Simulation summary

Crystal	Symmetry	Case	lab value	Functional	Result
hexagonal ZrCdZn	P63/mmc, no. 194	-	-	PBEsol	magnetic moment per atom 0.00 μB/atom
hexagonal Os2B	P63/mmc, no. 194	no spin	-	r2SCAN	cell volume per atom 11.6 Å³ per atom
triclinic LiBe(SO4)F	P-1, no. 2	-	-	HSE06	calculated smallest direct gap 8.55 eV; density ρ 2.43 g/cc
rhombohedral IrTe6F3	R-3c, no. 167	-	-	HSE06	calculated E_g 1.95 eV
monoclinic Si2B2O7	C2, no. 5	-	-	HSE06	calculated smallest direct gap 8.45 eV
rock-salt europium telluride	Fm-3m, no. 225	-	bulk modulus 35.7 GPa (77.6 K)	r2SCAN	bulk modulus 35 GPa
BaPbHgF6	P3m1	-	-	HSE06	calculated smallest direct gap 4.76 eV
orthorhombic barium indate	-	-	-	PBE	enthalpy of formation -2.05 eV per atom
tetragonal CrPt2AuZn2	P4mm, no. 99	-	-	PBE	largest atomic magnetic moment 3.05 μ_B; J_s 0.00 T; unsigned degree of spin polarisation at E_F 0.0 %; energy advantage of parallel spin alignment over the best alternative arrangement -430.7 meV per magnetic atom
monoclinic Y2BrCl2	C2/m, no. 12	-	-	HSEsol	cell volume per atom 26.3 Å³ per atom
SrCa2ThS4	P63/mmc	-	-	HSE06	calculated smallest direct gap 0.43 eV
zinc silicate phase II	-	-	Zn2SiO4 (rhombohedral, R-3): density 4.2 g/cm³	r2SCAN	density ρ 4.67 g/cc; formation energy ΔE_cp relative to the most competing phases 15 meV atom⁻¹; cohesive energy E_c 4.96 eV per atom